crystal & space group & case & theory & result \\
\hline
orthorhombic NbVO$_{4}$ & Pmn2$_{1}$, #31 & - & DFT-PBEsol & compression modulus 93 GPa \\
monoclinic PbTiAs$_{2}$O$_{8}$ & C2/m, #12 & +1.5% (010) biaxial strain & SevenNet-l3i5 (machine-learned potential) & ΔE vs. the undeformed cell 1.825 meV/atom; mean in-plane stress σ$_{∥}$ (positive = tensile) 1.302 GPa \\